First-principles data

At the DFT (r2SCAN) level, Co substituting for Al at the Σ3 (111)[1-10] symmetric tilt grain boundary in IrAl with the CsCl structure (substituting on the most open Al site, one solute atom per 0.62 nm²) (remark: not checked against measurements) shows an E_seg vs. substitutional solute in bulk IrAl (E_seg < 0: segregation favored) of 0.40 eV.